ordered Sn₀.₅Ge₀.₅O₂ (P3̄m1, no. 164), -1% biaxial strain in the (0001) plane | HSE06 | calculated Eg (direct) 3.324 eV
ordered W₀.₅Mo₀.₅STe, two-dimensional structure | PBE | calculated Eg (direct) 1.437 eV